First-principles data

r2SCAN meta-GGA gives interstitial vanadium diffusion in 3C-SiC (q = 0, unpaired electrons: 5) (remark: In r2SCAN, at the highest saddle, a mostly filled level lies 0.13 eV above the host's conduction edge, so with that method's gap the defect may not hold this charge there; If the spin changes on the way, to 3 unpaired electrons, the barrier in r2SCAN could be as low as 2.88 eV; If the spin changes on the way, to 3 unpaired electrons, the barrier in HSE06 could be as low as 2.90 eV; If the spin changes on the way, to 1 unpaired electrons, the barrier in r2SCAN in the smaller cell could be as low as 3.09 eV) a 3D migration barrier of 3.48 eV.
r2SCAN meta-GGA gives Oᵢ diffusion in diamond-cubic C (q = 0) a 3D migration barrier of 3.07 eV.
r2SCAN on a learned potential's paths predicts that migration of the oxygen vacancy in rhombohedral GaLaO₃ (space group R3̄c, No. 167) (ion charge: -2, path: the easiest) has an activation energy for migration of 0.37 eV.
RPA+ on r2SCAN's orbitals gives Feᵢ diffusion in θ-Al₂O₃ (q = +3, unpaired electrons: 5) (remark: this method missed its lab check) a diffusion barrier along [0 1 0] of 0.55 eV.
HSE06 hybrid DFT gives Zn migration by the interstitial mechanism in Ga2O3 (β-phase, charge +2) (remark: this method missed its lab check) a diffusion barrier along [0 1 0] of 0.66 eV.
HSE06 hybrid DFT predicts that Mnᵢ diffusion in diamond-cubic Ge (q = +2, unpaired electrons: 5) has a 3D migration barrier of 0.61 eV.
RPA+ on HSE06's orbitals gives S migration by the interstitial mechanism in BN (zinc-blende, charge +2, unpaired electrons: 2) (remark: If the spin changes on the way, to 0 unpaired electrons, the barrier in r2SCAN could be as low as 4.10 eV; If the spin changes on the way, to 0 unpaired electrons, the barrier in HSE06 could be as low as 4.08 eV; The program warned of lost_moment; this method missed its lab check) a 3D migration barrier of 4.85 eV.
r2SCAN on a learned potential's paths gives migration of the calcium vacancy in V₂Ca₂O₇ (space group P1̄, No. 2) (ion charge: 2, path: the easiest) an activation energy for migration of 1.27 eV.
HSE06 hybrid DFT gives B migration by the interstitial mechanism in La2O3 (hexagonal, charge -1, unpaired electrons: 2) (remark: If the spin changes on the way, to 0 unpaired electrons, the barrier in r2SCAN could be as low as 1.32 eV; If the spin changes on the way, to 0 unpaired electrons, the barrier in HSE06 could be as low as 1.39 eV; this method missed its lab check) an E_mig (within the (0 0 1) plane) of 1.94 eV.
HSE06 hybrid DFT gives Ga migration by the vacancy mechanism in GaN (wurtzite, charge -3) (remark: not checked against measurements) a hopping barrier ΔEm for the shortest site-to-site jump (3.18 Å) of 2.24 eV.
HSE06 hybrid DFT predicts that Pdᵢ diffusion in bulk 2H-MoS₂ (q = 0) has an E_mig within the (0 0 1) plane of 0.60 eV.
r2SCAN meta-GGA predicts that Coᵢ diffusion in ordered zinc blende SiGe (q = 0, unpaired electrons: 1) (remark: The lowest form's or the saddle's largest moves, in the smaller cell and then in HSE06, add up to over 0.8 Å, so HSE06's value is less sure; In HSE06 the form with 3 unpaired electrons is 0.11 eV lower, and its own barrier is 0.89 eV) has a 3D migration barrier of 0.30 eV.
RPA+ on r2SCAN's orbitals predicts that Wᵢ diffusion in α-quartz GeO₂ (q = +2) (remark: r2SCAN's barrier changed by +0.51 eV from the smaller supercell to the larger, so it may not be converged in the cell's size; In r2SCAN a form with the displaced host atom further from the guest, or the host further rearranged, lies up to 0.1 eV below the lowest compact form; this method missed its lab check) has a diffusion barrier along [0 0 1] of 1.53 eV.
CCSD(T) embedded in RPA+ gives migration of the zinc vacancy in wurtzite ZnO (q = -2) (remark: not checked against measurements) a migration energy for a single jump over the second-shortest distance (3.24 Å) of 1.11 eV.
RPA+ on HSE06's orbitals predicts that Tiᵢ diffusion in zinc blende GaP (q = +1, unpaired electrons: 3) has a 3D migration barrier of 1.82 eV.
RPA+ on HSE06's orbitals gives Zrᵢ diffusion in zinc blende ZnS (q = +2) (remark: this method missed its lab check) a 3D migration barrier of 0.78 eV.
HSE06 hybrid DFT gives Pdᵢ diffusion in monoclinic ZrO₂ (q = 0) an E_mig within the (1 0 0) plane of 2.23 eV.
HSE06 on a learned potential's paths gives migration of the sulfur vacancy in Sc₂S₃ (space group Fddd, No. 70) (ion charge: -2, path: the easiest) an activation energy for migration of 1.65 eV.
r2SCAN meta-GGA predicts that H migration by the interstitial mechanism in In2O3 (bixbyite, charge +1) (remark: this method missed its lab check) has a 3D migration barrier of 0.81 eV.
RPA+ on r2SCAN's orbitals predicts that K migration by the interstitial mechanism in InP (zinc-blende, charge +1) has a 3D migration barrier of 1.31 eV.
r2SCAN meta-GGA predicts that S migration by the interstitial mechanism in Si3N4 (space group P63/m) (β-phase, charge -2) has a migration energy barrier along the [0 0 1] direction of 0.10 eV.
r2SCAN meta-GGA predicts that Fᵢ diffusion in polar orthorhombic HfO₂ (q = -1) (remark: this method missed its lab check) has a diffusion barrier along [1 0 0] of 0.84 eV.
HSE06 hybrid DFT predicts that Cuᵢ diffusion in fluorite-type CaF₂ (q = +2, unpaired electrons: 1) (remark: r2SCAN's value in the smaller cell, where this and the later corrections are taken, differs from the larger cell's by 0.23 eV; this method missed its lab check) has a 3D migration barrier of 1.99 eV.
CCSD(T) embedded in RPA+ gives Hᵢ diffusion in zircon-type ZrSiO₄ (q = +1) (remark: this method missed its lab check) a diffusion barrier along [0 0 1] of 0.45 eV.